crystal  method  remark  adsorption energy from the free atom (negative if bound) [eV]
a single Cu adatom on Cu(100) under 1.5% of biaxial tension  DFT (PBEsol)  the same calculation in r2SCAN+rVV10 missed its lab check on metal adatoms  -3.404